First-principles data

4H-SiC in P63mc, As on Si's site, 4H polytype, quasi-cubic (k) Si site, charge +1, no free-carrier scattering, 1e20 defects/cm³, 300 K, relaxation-time approximation; r²SCAN + T-matrix and Boltzmann transport (remark: this method missed its lab check on dopants that give free carriers; the defect's scattering is probably a little low); phonon frequency (below which 50% of the heat is carried) 3.3 THz; phonon mean free path (below which 50% of the heat is carried) 1100 nm